Simulation summary

compound & symmetry & functional & volume [Å³ per atom] \\
\hline
CsErS$_{2}$ & R$\bar{3}$m & r²SCAN+rVV10 & 27.9 \\
RbCuH$_{2}$ & R$\bar{3}$m & DFT (r2SCAN) & 24.0 \\
TlPb$_{2}$Cl$_{7}$ & C2/m & r²SCAN+rVV10 & 27.5 \\
YCuTe$_{2}$ & P6$_{3}$mc & r²SCAN+rVV10 & 27.8 \\
CuAlSiTe$_{4}$ & I$\bar{4}$ & r²SCAN+rVV10 & 28.5 \\
MgTaO2N & P21/m & r²SCAN+rVV10 & 11.3 \\
CsPbZrF$_{7}$ & Cmc2$_{1}$ & DFT (r2SCAN) & 18.9 \\
K3Au3As2 & R-3m & r²SCAN+rVV10 & 26.8 \\
Mg$_{2}$AlTaO$_{6}$ & R3 & DFT (r2SCAN) & 10.2 \\
Ni$_{2}$ZrAl & P6$_{3}$/mmc & DFT (r2SCAN) & 14.5 \\
SrAl$_{2}$S$_{4}$ & I422 & DFT (r2SCAN) & 23.6 \\
NaCu$_{2}$Si & P6$_{3}$/mmc & DFT (r2SCAN) & 18.5 \\